amorphous TiO2 surface with an OH density of 4.1 nm⁻², tricarbonyl(trimethylenemethane)ruthenium adsorbed on a full inhibitor layer of pyridine (bound by pyridine + H* → C5H6N*; 1.4 per nm²), less one molecule per cell,, 1.46 nm² cell, gas at 10 Pa | transition-state theory on rev-vdW-DF2//r2SCAN+rVV10 (remark: not checked against measurements; one patch of a glass that a learned potential made; with estimated vibrations) | log10 of the equilibrium site occupancy (fraction of sites) by the intact molecule at 250 °C, neglecting reactions -9.1
hydroxylated monoclinic ZrO2(-111), with 4.5 bridging OH per nm², H2 adsorbed on a full inhibitor layer of 3-hexyne (bound by hexyne + H* → C6H11*; 3.0 per nm²), 1.33 nm² cell | r2SCAN+rVV10 | difference in cell dipole moment, after minus before adsorption (positive if its positive end points outward) 0.03 e Å | ZPE correction to E_ads 0.12 eV | ΔS_ads (harmonic, 250 °C, 1 bar) -106 J/(mol K)
amorphous Al2O3 with 7.2 OH per nm², reaction O-H* + Mo(NMe2)4 → O-Mo(NMe2)3* + HNMe2 (Mo(NMe2)4 = tetrakis(dimethylamido)molybdenum), 1.11 nm² cell | r2SCAN+rVV10 (remark: this method missed its lab check on barriers; a lower path may exist; a structure isn't fully relaxed; one patch of a glass that a learned potential made; the slab has a lower form) | apparent activation energy relative to the separated reactants -1.14 eV
Al in Fm-3m, Zr substituting for Al at the (111) coherent twin boundary | PBEsol on rescaled r2SCAN geometries (VASP) (remark: not checked against measurements; the reference site may not be converged) | E_seg at the site nearest the fault plane, negative for binding -0.056 eV
short-circuited SrVO3/KNbO3/SrVO3 (001) capacitor with a tetragonal P4mm film and SrO-terminated electrodes, 17 cation planes thick, ending in NbO2, cubic perovskite SrVO3 strained to fit the film, abrupt single-domain model | r2SCAN+rVV10 (remark: this method missed its lab check; sensitive to the k-mesh; carriers spilled into the film in r2SCAN+rVV10, so barriers and fields reflect a pinned band edge, not the interface; includes any change in the interface's bonding) | switching-induced shift of the electron injection barrier (P away from minus toward the electrode) 0.11 eV | Φn(P away from electrode) − Φn(P toward electrode), scaled to a thick film 0.16 eV | effective screening length of the electrodes 0.019 Å
H/Si0.5Ge0.5(100)-(2×1) with two H per dimer, one on each atom, Zr atom (bonded to 4 Cl and H) of intact adsorbed ZrCl4, coverage 0.82 per nm² | PBEsol ΔSCF on r2SCAN+rVV10 geometries (remark: its lab check passed, but had no case like this; one random arrangement of the alloy; its calibration, in a metal, may not carry over; less sure, as electrons probably drifted into a level that the hole pulls down; less sure for a transition metal in a compound) | Zr 3d5/2 core ionization energy (relative to the vacuum level of the surface with no adsorbate, calibrated using one experimental peak) 186.85 eV
α-quartz SiO2, F_{O}-V_{O} associate, charge 0, spin 1/2, about C1 symmetry, nucleus: O with 2 Si at 1.61 Å, 3.47 Å from the atom with the most spin | PBEsol on HSE06 geometries | isotropic hyperfine interaction with the oxygen-17 nucleus -12.2 MHz | ¹⁷O anisotropic HFCC A_aniso (A∥ = A_iso + 2A_aniso) -2.94 MHz | quadrupolar coupling constant χ of oxygen-17 -5.28 MHz | spin density integrated over the atom's Voronoi cell 0.038 electrons
fragmentation of an isolated NbF5(NH3) molecule into NbF5⁻ and NH3 upon electron attachment | B2GP-PLYP-D3(BJ)//ωB97X-D3(BJ) (remark: not checked against measurements) | 0 K thermochemical threshold energy -0.64 eV